DFT results

* α-cristobalite SiO2(101) with a single-silanol density of 4.9 nm⁻², band of the O-H stretch of weakly hydrogen-bonded OH bonded to Si (the higher in wavenumber of 2 such; one mode per cell) at the reacting site before the step Hf-O-H* + AlMe3 → Hf-O-AlMe2* + CH4 (earlier: HfCl4 binds at O-H and loses Cl as HCl, then H2O replaces the grafted group's Cl with OH, releasing HCl (three times)), lateral cell size 1.6 nm²: GGA-PBEsol (remark: not checked against measurements; rough, from few k-points) infrared intensity (per cell, summed over both in-plane directions) 340 km/mol